* STi (11-20) surface in P-6m2, hexagonal, 8.0 Å film: LDA ⟨dNN⟩ 2.388 Å, extent of the slab's atomic coordinates along the surface normal 6.671 Å, minimum interatomic distance 2.364 Å